Simulation summary

At the HSE level, P on S's site in free-standing monolayer 1T-HfS2 (remark: such sites, shapes and spins missed their lab check) shows a net spin moment (charge +2) of 1 μB, a distance from the P atom to its nearest neighbour, S (charge +2) of 2.21 Å, a Bader charge of the P atom (charge +2) of -0.31 e, a net spin moment (charge +1) of 0.0 μB, a distance from the P atom to its nearest neighbour, S (charge +1) of 2.30 Å and a Bader charge of the P atom (charge +1) of -0.68 e.
At the HSE level, Zn replacing Hf near the interface of an amorphous HfO2 layer on amorphous In3GaZn2O8 (at a depth of 5.8 Å in amorphous HfO2 from interface 2, 6-fold coordinated by O) (remark: one site in one model) shows a net spin moment (charge state 0) of 0.00 μB, a length of the Zn atom's shortest bond, to O (charge state 0) of 1.947 Å and an intrinsic atomic orbital (IAO) charge of the Zn atom (charge state 0) of 1.53 e.
According to HSE, interstitial O near the interface of orthorhombic HfO2(100) on amorphous SiO2 (6.2 Å into the amorphous SiO2 from interface 2, bonded to 2 Si at charge 0, bonded to 2 Si at charge -2) (remark: one site in one model; its depth differs with its charge) has a net spin moment (charge state -2) of 0.00 μB, a length of the O atom's shortest bond, to Si (charge state -2) of 1.599 Å and an intrinsic atomic orbital (IAO) charge of the O atom (charge state -2) of -0.92 e.
According to HSE, O on Sb's site in free-standing monolayer antimonene (buckled honeycomb) (remark: such sites, shapes and spins missed their lab check) has a net spin moment (charge -1) of 0.0 μB, a distance from the O atom to its nearest neighbour, Sb (charge -1) of 2.01 Å and a Bader charge of the O atom (charge -1) of -1.25 e.
According to HSE, interstitial O near the interface of amorphous HfO2 on amorphous InGaZn4O7 (1.2 Å into the amorphous HfO2 from interface 1, bonded to 2 O at charge +2, bonded to 2 Hf + 1 Zn at charge -2) (remark: one site in one model; its depth differs with its charge) has a net spin moment (charge state +2) of 0.00 μB, a length of the O atom's shortest bond, to O (charge state +2) of 1.397 Å and an intrinsic atomic orbital (IAO) charge of the O atom (charge state +2) of -0.01 e.
At the HSE level, an O vacancy near the interface of HfO2/SiO2 on Si(001) (depth 0.9 Å in a-SiO2 from interface 4, the lower face of Si(001), with 2 Si nearest neighbours) (remark: one site in one model) shows a net spin moment (charge state +1) of 1 μB, a shortest distance across the vacancy, Si-Si (charge state +1) of 4.23 Å and a largest Hirshfeld spin of one atom, on Si (charge state +1) of 0.57 μB.
At the HSE level, a Si dangling bond (backed by three C) with added H near the interface of SiO2 on the polar faces of 4H-SiC (model 3) (0.7 Å into the 4H-SiC from interface 1, the Si face, (0001), of 4H-SiC against SiO2) (remark: one site in one model) shows a net spin moment (charge state 0) of 0.00 μB.
At the HSE level, Mo-substitutional Co in freestanding ML 2H-MoTe2 (remark: may be a broken-symmetry spin state; such sites, shapes and spins missed their lab check) shows a net spin moment (charge +2) of 1 μB, a net spin moment (charge 0) of 3 μB and a net spin moment (charge -2) of 1 μB.